| compound | symmetry | system | functional | remark | result |
|---|---|---|---|---|---|
| H GB diffusion in fcc Cu (along the Σ3(111)[11̄0] STGB) | - | - | PBEsol | the same calculation in r2SCAN missed its lab check | solute segregation energy from the preferred site in bulk copper (negative for binding) -0.01 eV |
| baddeleyite (zirconia) | - | complex of substitutional Si on the Zr site and substitutional Nb on the Zr site (SiZr–NbZr), charge -1, spin 1, about C1 symmetry, nucleus: O with 3 Zr at 2.15 to 2.22 Å and 1 Nb at 2.30 Å, 2.3 Å from the atom with the most spin | DD-PBE0 on HSE06 geometries | - | ¹⁷O Fermi contact term 1.79 MHz; anisotropic part b of the ¹⁷O hyperfine interaction (A∥ = a_iso + 2b) 0.99 MHz; ¹⁷O quadrupole coupling constant -1.33 MHz; Voronoi spin population of the atom 0.042 electrons |
| gaseous AgO | - | name: silver monoxide | binary-encounter-Bethe (BEB) theory on G0W0 levels//ωB97X-D3(BJ) | not checked against measurements | electron-impact ionisation rate coefficient for Maxwellian electrons at kT = 2 eV 2.5e-16 m³/s; electron-impact ionisation rate coefficient for Maxwellian electrons at kT = 3 eV 1.9e-15 m³/s; electron-impact ionisation rate coefficient for Maxwellian electrons at kT = 5 eV 1.1e-14 m³/s; electron-impact ionisation rate coefficient for Maxwellian electrons at kT = 10 eV 5.4e-14 m³/s |
| OH-terminated α-cristobalite SiO₂(101) with 4.9 OH nm⁻² as single silanols | - | reaction O-Al(iBu)2* + H2O → O-Al(iBu)(OH)* + isobutane (co-reactant's ligand exchange; following O-H* + Al(iBu)3 → O-Al(iBu)2* + isobutane; the grafted Al is bonded to one O and one OH of the surface), simulation cell of area 1.63 nm² | HSE06-D3(BJ)//r2SCAN+rVV10 with a CCSD(T) cluster correction | r2SCAN+rVV10 missed its lab check on barriers | activation energy from the adsorbed state 0.88 eV; transition-state energy relative to the separated reactants 0.00 eV; reverse activation energy relative to the adsorbed products 1.36 eV |
| amorphous In-Zn oxide (In:Zn = 1:1) | - | Zn atom (bonded to 3 O and 1 H; to 4 O without the defect; 1.78 Å from the defect) at an O vacancy with one H 2.3 Å away (charge -1; as H on metal; the missing O was bonded to 1 In and 3 Zn; the metals nearest to the vacant site are In at 1.9 Å, Zn at 2.0 Å, Zn at 2.2 Å, Zn at 2.2 Å and In at 3.0 Å) | r2SCAN | such values missed their lab check; a learned potential made the glass; it may ionize in a larger cell; metals trap two of the electrons, and in HSE06 such forms are almost never as stable as charge +1 | ⁶⁷Zn NQCC (C_Q) 21.8 MHz; electric-field-gradient (EFG) asymmetry η 0.81 |
| first intermediate in the aqueous cleavage of the Si-O bond of Si(OH)2-O in the ring Si(OH)2O(SiH2O)4 (a cluster model of SiO2) by H3PO4 with H3O⁺ | - | 3 further explicit waters, etchant at 1 mol/L, its parts already together, associative path; at this point: adduct | ωB97M-V/SMD//B3LYP-D4 | - | Wiberg bond order (WBO) of the silicon–oxygen bond to the leaving group 0.53; central Si atomic charge (IAO) 1.86 e; IAO atomic charge on the departing O atom -0.99 e |
| additional zinc atom in the amorphous Ta₃N₅ matrix | - | q = +2, midgap Fermi level, mean over the most stable site in each supercell | PBEsol on r2SCAN geometries | not checked against measurements; a learned potential made the glass | E_sol (ref. bulk Zn) -1.58 eV; solution energy relative to an isolated Zn atom -3.16 eV |
| oxygen atom transfer between Ru(CH₂CHCHCH₂)(CO)₂ and N₂O to give RuO(CH₂CHCHCH₂)(CO)₂ and N₂ in the gas phase | - | - | ωB97X-D3(BJ) | - | ΔS of reaction at 1 bar and 298 K 16.7 J/(mol K); ZPE contribution to the enthalpy of reaction -9.6 kJ mol⁻¹ |
| initially bare diamond(100), with symmetric dimers (2×1), after adsorbing 4.0 Cl per nm² | - | reaction 1/2 Cl2(g) → Cl(surface), 1.01 nm² cell | rev-vdW-DF2//r2SCAN+rVV10 | r2SCAN+rVV10 missed its lab check on metals; r2SCAN+rVV10's magnetism here may be an artefact | mean ΔE_rxn from zero up to this coverage -2.13 eV; avg. reaction energy, initial coverage 2.0 nm⁻², final coverage as stated -2.14 eV |
| Ge(001)-(2×1), bare except at the reaction site | - | reaction AsH* → As* + H* (decomposition of an adsorbed fragment; the group's H moves to a surface Ge atom that is three or more bonds from its site) bridging neighbouring atoms of two dimers in one row (Ge and Ge), surface supercell of 2.56 nm² | r2SCAN+rVV10 | this method missed its lab check on barriers; a spin crossing wasn't calculated; its electronic state is in doubt; other bonds change too; the surface rearranged as it relaxed | activation energy Ea 1.13 eV; reverse reaction barrier 1.50 eV |
| amorphous-phase Y₂O₃ | - | one Ar atom, at the saddle point of the hop through one cell's limiting aperture, centered 1.89 Å from the closest atom of the undeformed glass, nearest contact Ar–O 2.43 Å | r2SCAN+rVV10 | a learned potential made the glass; bonds of the glass change; the gas only turns or shifts at the saddle; the barrier is only a lower bound for its path; a lower path may be missing | highest harmonic eigenfrequency of the guest with the glass immobilised 290 1/cm; 2nd highest harmonic frequency of the guest (host atoms fixed) 250 1/cm |
| hydroxylated hexagonal La2O3(0001), with 10.0 OH per nm² | - | reaction O-H* + O-TiCl3* → (O)2TiCl2* + HCl (later ligand exchange; following O-H* + TiCl4 → O-TiCl3* + HCl; the grafted Ti is bonded to one O and two OH of the surface), 1.20 nm² cell | RPBE//r2SCAN+rVV10 | not checked against measurements | reaction energy ΔEr to the isolated products 0.64 eV |
| wurtzite gallium nitride | - | complex of a N self-interstitial and substitutional As on the N site (Nᵢ–As_N), overall spin moment 1 μB when the defect charge is 0, 0 μB when it is -1 | HSE06 | the pair isn't bound at some charges | (0/−) thermodynamic transition level above the valence band edge 2.77 eV; (0/−) thermodynamic transition level below the conduction band edge 0.44 eV |
| hydroxylated α-Al₂O₃(0001) with 15.3 bridging OH per nm² | - | reaction O-H* + (O)2SiH2* → (O)3SiH* + H2 (later ligand exchange; following O-H* + SiH2Cl2 → O-SiH2Cl* + HCl and then O-H* + O-SiH2Cl* → (O)2SiH2* + HCl; the grafted Si is bonded to two O of the surface), simulation cell of area 1.37 nm² | r2SCAN+rVV10 | - | H···H distance at the TS (bond formation) 1.63 Å; TS bond length of the new Si-O bond 1.77 Å; saddle-point distance R(O···H) of the bond broken in the reaction 0.99 Å; saddle-point distance R(Si···H) of the bond broken in the reaction 1.58 Å; TS imaginary frequency (lower bound) 532 1/cm |
| the gas-phase reaction Ag(hfac)(PH3) → Ag(hfac) + PH3 | - | hfac: hexafluoroacetylacetonato | a collision-limit estimate on PBE0-D3(BJ) | not checked against measurements | log₁₀ of the upper-bound high-pressure-limit rate coefficient in s⁻¹ at 200 °C 3.2; log₁₀ of the upper-bound high-pressure-limit rate coefficient in s⁻¹ at 300 °C 5.7; log₁₀ of the upper-bound high-pressure-limit rate coefficient in s⁻¹ at 400 °C 7.4 |
| hydroxylated m-HfO₂(001) at a bridging OH coverage of 7.6 nm⁻² | - | reacted HCl (split into Cl (on Hf) and H (on O)), adsorption density 0.95 nm⁻² | r2SCAN on r2SCAN+rVV10 geometries | other products may be lower | change in the vacuum energy level from the adsorbate-free to the adsorbate-covered surface 0.23 eV |
| gaseous BMe2(Me-amd) | - | name: (N,N'-dimethylacetamidinato)dimethylborane | G0W0@ωB97X-D3(BJ)//ωB97X-D3(BJ) | - | ionisation energy of occupied level 13, counted from the highest, degenerate levels grouped 15.0 eV; ionisation energy of occupied level 14, counted from the highest, degenerate levels grouped 15.9 eV; ionisation energy of occupied level 15, counted from the highest, degenerate levels grouped 16.8 eV; ionisation energy of occupied level 16, counted from the highest, degenerate levels grouped 17.0 eV; ionisation energy of occupied level 17, counted from the highest, degenerate levels grouped 18.1 eV |
| zinc-blende CdTe | F-43m | Tc on Cd's site, net spin 4 μB at charge +1 and 5 μB at charge 0 | r2SCAN | the spin is unsure; such values missed their lab check | effective phonon energy ħΩ in charge state +1, along the +1/0 configuration coordinate 6 meV; Franck–Condon energy EFC in final charge state 0, from the ground-state geometry of initial charge state +1 0.27 eV; Huang-Rhys parameter for charge state 0, from the relaxed geometry of charge state +1 33; effective phonon energy ħΩ in charge state 0, along the +1/0 configuration coordinate 7 meV; PL band width W(0 K) for electron capture by the +1 state 0.12 eV |
| surface reaction CH₃CH(CH₃)OH_ads → CH₃CH(CH₂)OH_ads + H_ads on Mo(110) with 10.7 × 10¹⁴ cm⁻² of preadsorbed CO | - | A = 1.12 nm² | rev-vdW-DF2 | this method missed its lab check on clean surfaces' barriers; it binds differently on the clean surface | coverage-induced shift of the transition-state energy from its clean-surface value, both relative to the gas phase 1.07 eV |
| Si₃₀B₈O₇₂ model of borosilicate glass with four B for every 15 Si | - | one NH3 molecule, at one cell's bottleneck, in a ring of 7 Si, 1 B and 8 O atoms, centred 2.19 Å from the nearest atom of the undisturbed glass, closest contact H to O 2.04 Å | transition-state theory on r2SCAN+rVV10 | not checked against measurements; the glass is a bond-switching model; a lower path may be missing; uncertain by an order of magnitude or more; a real film may be far more permeable | log₁₀[P/(mol m⁻¹ s⁻¹ Pa⁻¹)] (that cell, dilute gas, 200 °C) -25.9; log₁₀[P/(mol m⁻¹ s⁻¹ Pa⁻¹)] (that cell, dilute gas, 400 °C) -22.9; log₁₀[P/(mol m⁻¹ s⁻¹ Pa⁻¹)] (that cell, dilute gas, 900 °C) -19.7 |
| GaAlAs2 (P-4m2) with Se on 1.56% of the As sites (3.4×10²⁰ cm⁻³) | - | ordered alloy, periodic array of neutral dopants, at the undoped r2SCAN lattice, no spin-orbit coupling | r2SCAN | not checked against measurements | Γ-valley energy relative to the conduction band minimum in the undoped host 0.074 eV; change in Γ-valley energy upon doping, measured from the conduction band edge -0.011 eV; energy of the conduction-band valley on the Γ→M line at 0.94 of its length relative to the CB minimum, undoped host 0.304 eV; change on doping in the energy of the conduction valley at 0.94 of the way from Γ to M relative to the band edge 0.015 eV |
| the gas-phase oxidative addition Ru(Me-amd)2(CO) + CH4 → RuH(Me-amd)2(CH3)(CO) | - | Me-amd: N,N'-dimethylacetamidinate | r2SCAN-D4//ωB97X-D3(BJ) | the same calculation in ωB97M-V missed its lab check on activation energies; one step's saddle wasn't found in DFT | 298 K enthalpy of the transition structure for elementary step 2 of 2 on the singlet PES relative to infinitely separated reactants 89.0 kJ mol⁻¹ |
| monolayer WSe2 on a polar monolayer of α-In2Se3-type In2S3 | - | 2×2 on √3×√3 cells, rotated by 30°, the polar layer strained to fit, the polar layer's dipole towards WSe2, which lies on its fourfold side | HSE06-D3(BJ) on r2SCAN+rVV10 geometries | not checked against measurements | electrostatic potential difference (top vacuum minus bottom vacuum) 1.727 V |
| ordered Ga₀.₈₇₅Al₀.₁₂₅As | F4̄3m | substitutional Mg on the Ga site (MgGa), ordered-alloy host, defect on the 24g position with 4 As neighbours (mean distance 2.46 Å), pure elements as chemical-potential references, Δμ = 0 | r2SCAN with HSE06 band edges | not checked against measurements | formation energy with the Fermi level at midgap -0.05 eV; most stable charge state with the Fermi level at midgap -1 e |
| VC (vanadium carbide) | Fm3̄m | (110) cleavage, interlayer spacing 1.47 Å at the cut, mixed V/C termination on both faces | r2SCAN+rVV10 on r2SCAN geometries | not checked against measurements; r2SCAN probably overstates the clean faces' magnetism | rigid-block cohesive strength estimated at the separation of maximum traction in r2SCAN 55.1 GPa |
| IrF adsorbed on Si-terminated IrSi(011) (axes b < a < c) precovered with 10.2 F per nm² | - | 1.57 nm² cell | optB88-vdW//rev-vdW-DF2 | the same calculation in rev-vdW-DF2 missed its lab check on clean surfaces; the surface itself rearranges; the layer rearranges into a lower form than its reference; the search may have missed a lower arrangement of the layer; may include a further rebuilding of the surface | energy of formation from Ir(s), HF(g) and H₂(g) 2.30 eV; change in adsorption energy relative to the clean surface (positive = weaker binding) 1.84 eV |
| wurtzite AlN with Zn on 25% of the cation sites and Sn on 25% of the cation sites | - | stress-free, one quasi-random Al24Zn12Sn12N48 cell, uniform polarization reversal through the layered hexagonal structure | HSE06 on r2SCAN+rVV10 geometries | not checked against measurements | switching barrier Eb 296.0 meV per formula unit |
| the reaction AlH3(N(CH3)3)* → AlH3* + N(CH3)3* on Al/Ni-terminated NiAl(110) precovered with 3.2 PF3 per nm² | - | 0.94 nm² cell | harmonic transition-state theory on r2SCAN+rVV10//rev-vdW-DF2 | the same calculation in rev-vdW-DF2 missed its lab check on clean surfaces' barriers; no saddle was found on the path; may be too fast, as any rise to the separated fragments isn't counted | log₁₀ of the forward rate constant kf (s⁻¹) at 200 °C 4.6; log₁₀ of the forward rate constant kf (s⁻¹) at 300 °C 6.6; log₁₀ of the forward rate constant kf (s⁻¹) at 400 °C 8.0; decadic logarithm of the reactive sticking coefficient at 300 °C in the absence of blocking by the layer 0.0 |
| zincblende gallium arsenide | - | complex of substitutional N on the As site and substitutional Cu on the Ga site (NAs–CuGa), most favourable atomic arrangement for each defect charge | HSE06 | - | relaxation volume of the defect with charge -1, electron chemical potential at the VBM -33.9 Å3; trace of the relaxation volume tensor for q = -1, EF at the CBM -52.8 Å3; minimum dE_f/dε over defect orientations for biaxial tensile strain in the (001) plane, q = -1, EF at the VBM 161 meV/%; biaxial strain coefficient of the defect formation energy ((001) plane, tensile positive), highest value over all orientations, charge state -1, Fermi energy at the valence-band edge 204 meV/%; rate of change of the formation energy with uniaxial-stress tensile strain along [110], q = -1, Fermi energy at the valence band edge, lowest value over orientations 61 meV/%; maximum strain derivative of the defect formation energy over orientations, uniaxial tension along [110], charge state -1, Fermi level at the VBM 139 meV/% |
| amorphous In-Ga oxide (In:Ga = 2:1) | - | O atom (bonded to 4 In at 2.13 to 2.32 Å) (the higher in coupling of 2 such), defect-free, quenched sample 3 | LAK on r2SCAN geometries | such values missed their lab check; a learned potential made the glass | oxygen-17 quadrupolar coupling C_Q 3.00 MHz |
| the reaction Si2H6* → 2 SiH3* on Ru(0001) precovered with 5.9 Cl per nm² | - | 1.02 nm² cell | r2SCAN+rVV10//rev-vdW-DF2 | the same calculation in rev-vdW-DF2 missed its lab check on clean surfaces' barriers; the barrier may be too low, as DFT didn't follow the whole path | Ea,rev (from separately adsorbed products) 1.43 eV; apparent activation energy relative to the gas-phase reactant -2.70 eV |
| OH/H-terminated AlN(101̄0) (one OH on each top-layer Al, one H on each top-layer N) | - | C atom (in C6H18N3Ti; bonded to 3 H and N; one of 6 alike) of the adsorbed product of the step O-H* + Ti(NMe2)4 → O-Ti(NMe2)3* + HNMe2, adsorption density 1.08 nm⁻² | r2SCAN+rVV10 | the surface is metastable, as it has a lower form; the product may have lower forms | shortest C–H bond 1.09 Å; d_max(C–H) 1.10 Å; carbon–nitrogen bond length 1.45 Å; height z (z = 0 at the top heavy atom of the adsorbate-free surface) 3.3 Å |